Simulation summary

Q: What does PBEsol give for AsKNa₂S₄ in I4̄2m?
A: The formation energy is -0.80 eV per atom.

Q: What does HISS give for Ag₂SSeSnTe in Cc?
A: The volume is 28.3 Å³ per atom.

Q: What does PBEsol give for Al₂NP in Pmn2₁ ((001) plane strained biaxially by -2%)?
A: The volume is 14.2 Å³ per atom.

Q: What does r2SCAN give for Ruddlesden–Popper Cd₂Cl₇Cs₃?
A: The electron effective mass is 0.46 electron masses.

Task: estimate the HSE06 result for ordered Ba₁.₅Sr₁.₅Zn in Immm.
Answer: longitudinal speed of sound in a polycrystal 2.723 km/s, transverse speed of sound in a polycrystal 1.649 km/s and elastic Debye temperature 150.7 K

Q: What does PET-OMat-S+D3(BJ) (machine-learned potential) give for Be₂Cd₃S₄Te in R3m?
A: The bulk modulus is 62 GPa.

Task: estimate the PBEsol result for BeSSe₄Sn₄ in R3m (lattice parameters set to BeZn₄SSe₄ values).
Answer: lowest optical phonon at the zone centre (negative if imaginary) -68.45 cm⁻¹

Task: estimate the LDA result for La₂RhScZn₂ in I4/mmm.
Answer: calculated band gap 0.00 eV

Task: estimate the PET-OMAD-S (machine-learned potential) result for MoNb₂Ru in P4/mmm (remark: without LO-TO splitting).
Answer: highest zone-center phonon 239 cm⁻¹

Q: What does r2SCAN give for AuBaZn₂ in R3̄m (remark: doubtful)?
A: The resistivity from phonons at 300 K (in the basal plane) is 69.12 μΩ cm, the resistivity from phonons at 300 K (along c) is 314.3 μΩ cm, the electron-phonon coupling constant λ is 1.964 and the electrons' mean free path at 300 K is 1.560 nm.

Task: estimate the PET-OMat-S (machine-learned potential) result for ZrNbN2 in Pmma.
Answer: bulk modulus 265 GPa

Task: estimate the revTPSS result for Ag₂Se₂Sr in P3̄m1.
Answer: electron effective mass 0.10 electron masses

Q: What does GFN1-xTB (tight binding) give for Al₂InP₃ in I4̄m2 (+3% [001] uniaxial strain)?
A: The volume is 23.3 Å³ per atom.

Q: What does PBEsol give for Ga₂STe₃Zn in P1?
A: The calculated band gap is 1.01 eV.

Task: estimate the rMS-RPBEl result for Sc2ZrTiAg8 in I4/mmm (remark: doubtful: it includes the strain energy of another functional's geometry).
Answer: formation energy -0.22 eV per atom

Task: estimate the r2SCAN+rVV10 result for Ca₂NiRuZn in Cm.
Answer: volume 19.6 Å³ per atom

Task: estimate the HISS result for TiZr₅ in C2/m (remark: doubtful: it relaxed to a cell whose proportions differ from the given one's by over 8%).
Answer: calculated band gap 0.00 eV

Q: What does HSE06 give for AgZnGa6 in P4/mmm (on the lattice of MgZnGa6)?
A: The density of states within about 0.2 eV of the Fermi level is 0.312 states/eV per atom.

Q: What does rVV10 give for SiTe₃Tl in C2/m?
A: The lowest optical phonon at the zone centre (negative if imaginary) is 15.99 cm⁻¹.

Q: What does r2SCAN give for Cd₄Hg₂STe₅ in P3m1 ((0001) plane strained biaxially by -1%)?
A: The lattice constant a is 4.525 Å, the lattice constant c is 22.52 Å, the density is 6.324 g/cm³, the mean distance to the nearest neighbour is 2.756 Å, the shortest distance from S to its first shell of neighbours is 2.538 Å and the longest distance from S to its first shell of neighbours is 2.689 Å.

Task: estimate the PBEsol result for HfN₃VZr in P6̄m2.
Answer: elastic constant C33 552.2 GPa, elastic constant C44 100.2 GPa, Poisson's ratio (Hill average) 0.289, longitudinal speed of sound in a polycrystal 6.968 km/s, transverse speed of sound in a polycrystal 3.793 km/s and elastic Debye temperature 574.7 K

Q: What does MACE-MPA-0 (machine-learned potential) give for Na₂SeSnTe₃Zn in Cm?
A: The formation energy is -0.57 eV per atom.

Task: estimate the vdW-DF3-opt1 result for BePb3S4 in I-42m (remark: doubtful: it includes the strain energy of another functional's geometry).
Answer: formation energy -0.51 eV per atom

Task: estimate the DSH+SOC result for Ti2Pt2GeSi in R3m (-3% biaxial strain in the (0001) plane, other dimensions held).
Answer: calculated band gap 1.38 eV